First-principles data

| crystal | symmetry | system | functional | remark | result |
|---|---|---|---|---|---|
| SnTi2O6 | Pbcn, #60 | - | DFT-r2SCAN | - | bulk modulus 220 GPa |
| AuNaGe2Cl6 | Pa-3, #205 | window: 120 400 | DFT-r2SCAN | with a line 69% as strong at 220 cm⁻¹ | strongest Raman line between 120 and 400 cm⁻¹ 385 cm⁻¹ |
| NbYB4 | P6/mmm, #191 | - | DFT-r2SCAN | - | resistivity at 300 K of a square wire 8 nm wide in r2SCAN, with any correction for spin-orbit coupling 39.4 μΩ cm; Drude lifetime of the electrons at 300 K 24.4 fs; phonon-limited resistivity at 77 K by Ziman's formula in r2SCAN, with any correction for spin-orbit coupling 1.20 μΩ cm; plasma energy in r2SCAN 2.96 eV; rise of the phonon-limited resistivity with temperature at 300 K in r2SCAN, with any correction for spin-orbit coupling 0.535 % per K; ratio of the highest to the lowest resistivity by direction in r2SCAN, with any correction for spin-orbit coupling 2.72 |
| Cr2BiGdO6(001) surface | Pmc21, #26 | - | DFT-r2SCAN | - | surface energy 1.45 J/m2 |
| Ga4Ni8HfMg3 | Pm-3m, #221 | - | a learned potential, at 300 K with vibrations, on a structure that the potential relaxed and DFT didn't | - | volume at 300 K with vibrations by a learned potential 13.20 Å³ per atom |
| Ni3Ga3Si4 | Im-3m | - | DFT-r2SCAN | - | volume 13.5 Å³/atom |
| Ga9Mg3O16 | P-4m2, #115 | - | DFT-r2SCAN | - | formation energy -2.23 eV/atom |
| In4CdAg3 | R-3m, #166 | - | r2SCAN+rVV10 | - | calculated band gap 0.00 eV |